pyrite-type MgTe₂ was studied in r2SCAN with spin-orbit coupling, where its E_inv (r2SCAN, negative for inverted bands) equals 1.29 eV.

AgPSe (space group Pnma) was studied in r2SCAN with spin-orbit coupling, where its E_inv (r2SCAN, negative for inverted bands) equals -0.23 eV.

rocksalt CHf (space group Fm-3m) was studied in r2SCAN with spin-orbit coupling, where its E_inv (r2SCAN, negative for inverted bands) equals -1.76 eV.

Within r2SCAN with spin-orbit coupling, Al₂GaTe₃ (space group C2/m) is found to have an E_inv (r2SCAN, negative for inverted bands) of 1.76 eV.